Computed values

Crystal & Space group & Case & experiment & Method & Remark & Result \\
\hline
CaCdPH & P63mc & -1% biaxial strain in the (0001) plane & - & r²SCAN-L & - & hole mass (harmonic mean over directions) 0.579 m_e; energy relative to the unstrained cell 1.161 meV/atom; mean in-plane stress, positive in tension -1.137 GPa \\
strontium fluorosilicate & #148 & using the SrGeF$_6$ cell parameters & - & DFT-r2SCAN & doubtful: it relaxed to a cell whose proportions differ from the given one's by over 8% & hole mass (harmonic mean over directions) 7.456 m_e \\
C$_4$Br$_4$S$_3$ & #2 & (010)-plane biaxial strain: +1.5% & - & DFT (LDA) & doubtful & hole mass (harmonic mean over directions) 3.147 m_e \\
IrTeBr & #156 & - & - & DFT-HSE06 & doubtful & hole mass (harmonic mean over directions) 0.860 m_e \\
Ga2STe2 & Imm2 & +1.5% biaxial strain in the (100) plane, other dimensions held & - & optB88-vdW & - & hole mass (harmonic mean over directions) 0.449 m_e \\
magnesium metasilicate post-perovskite & - & uniaxial [100] strain of -1.2% & - & r²SCAN+D3(BJ) & doubtful & hole mass (harmonic mean over directions) 1.205 m_e \\
PbBaPCl & #160 & - & - & optB88-vdW & - & hole mass (harmonic mean over directions) 1.111 m_e; shear modulus (Hill average) 15.35 GPa; Young's modulus (Hill average) 39.19 GPa; elastic constant C11 60.49 GPa; elastic constant C12 19.24 GPa \\
Cs2NaCoC6N6 & Fm-3m & +1.2% biaxial strain in the (001) plane & - & DFT-r2SCAN & doubtful & hole mass (harmonic mean over directions) 4.734 m_e \\
trifluorophosphine & #40 & pressure: 8 GPa & - & rev-vdW-DF2 & doubtful & hole mass (harmonic mean over directions) 5.629 m_e \\
Ta2O5 & Pbam & -1% uniaxial strain along [100] & - & DFT-r2SCAN & doubtful & hole mass (harmonic mean over directions) 4.492 m_e \\
lithium cobalt tin sulfide Li$_4$CoSn$_2$S$_7$ & #5 & - & - & mBEEF & doubtful & hole mass (harmonic mean over directions) 4.181 m_e \\
ScInB$_2$N$_4$ & #121 & - & - & DFT-PBEsol & doubtful & hole mass (harmonic mean over directions) 1.408 m_e \\
calcium lead telluride CaPb$_2$Te$_3$ & #12 & - & - & DFT-r2SCAN & doubtful & hole mass (harmonic mean over directions) 0.206 m_e \\
CsO$_2$Cl & #63 & (100)-plane biaxial strain: +1.5% & - & DFT-r2SCAN & - & hole mass (harmonic mean over directions) 2.130 m_e \\
C$_2$H$_6$Cd & #14 & - & - & DFT (LDA) & doubtful & hole mass (harmonic mean over directions) 1.687 m_e \\
zinc lutetium aluminum telluride ZnLuAlTe$_4$ & #82 & - & - & GAM & - & hole mass (harmonic mean over directions) 1.660 m_e \\
lead cadmium sulfide PbCd$_4$S$_5$ & #44 & - & - & DFT (LDA) & - & hole mass (harmonic mean over directions) 2.343 m_e \\
lithium hexafluorostannate & #150 & +2% (10-10) biaxial strain, out-of-plane dimension fixed & - & DFT-HSE06 & doubtful & hole mass (harmonic mean over directions) 6.634 m_e \\
CdKGeO$_3$F & #187 & - & - & DFT-PBEsol & doubtful & hole mass (harmonic mean over directions) 3.220 m_e \\
Pb3Ge5Se2Te6 & Cm & -0.5% uniaxial strain along [100] & - & DFT-PBEsol & doubtful: the gap is so narrow that the bands may be inverted & hole mass (harmonic mean over directions) 0.101 m_e \\
Zr$_2$Hf$_2$S$_7$Se & #156 & - & - & DFT-r2SCAN & - & hole mass (harmonic mean over directions) 0.329 m_e \\
zirconium tin platinum sulfide ZrSnPtS$_6$ & #156 & (0001)-plane biaxial strain: +1% & - & rev-vdW-DF2 & - & hole mass (harmonic mean over directions) 1.391 m_e; energy relative to the unstrained cell 2.073 meV/atom; mean in-plane stress, positive in tension 1.642 GPa \\
magnesium beryllium selenide MgBe$_3$Se$_4$ & #215 & (001)-plane biaxial strain: -3% & - & rSCAN & - & hole mass (harmonic mean over directions) 0.451 m_e; energy relative to the unstrained cell 12.97 meV/atom; mean in-plane stress, positive in tension -3.682 GPa \\
Cd$_3$MgPo$_4$ & #215 & - & - & LAK & doubtful: the gap is so narrow that the bands may be inverted & hole mass (harmonic mean over directions) 0.050 m_e \\
zinc-blende gallium(III) nitride & #216 & uniaxial [110] strain of +1.6% & unstrained GaN (hexagonal, P63mc): hole mass = 0.6 m_e (298 K) & GLLB-SC & - & hole mass (harmonic mean over directions) 0.396 m_e \\
C$_{20}$H$_{14}$N$_4$ & #2 & pressure: 6 GPa & - & vdW-DF2 & - & hole mass (harmonic mean over directions) 1.382 m_e \\
WMoSSe3 & Pm & +1.6% uniaxial strain along [010] & - & rev-vdW-DF2 & - & hole mass (harmonic mean over directions) 0.888 m_e; energy relative to the unstrained cell 2.684 meV/atom; uniaxial stress, positive in tension 2.747 GPa \\
Ca$_4$Sb$_2$S & #139 & - & - & r²SCAN+SOC & - & hole mass (harmonic mean over directions) 0.294 m_e \\
Zn$_3$CdS$_2$Te$_2$ & #160 & - & - & DFT-r2SCAN & doubtful: the gap is so narrow that the bands may be inverted & hole mass (harmonic mean over directions) 0.255 m_e \\
sulphur trioxide & #14 & uniaxial [001] strain of +2% & - & r²SCAN+D3(BJ) & - & hole mass (harmonic mean over directions) 3.853 m_e; energy relative to the unstrained cell -0.125 meV/atom; uniaxial stress, positive in tension 0.416 GPa \\
LuSiO & #166 & - & - & mBJ & - & hole mass (harmonic mean over directions) 0.989 m_e; median energy of the optical transitions 4.831 eV \\
tetragonal lead monoxide & - & uniaxial [100] strain of +2%, laterally clamped & - & DFT-HSE06 & doubtful & hole mass (harmonic mean over directions) 2.007 m_e \\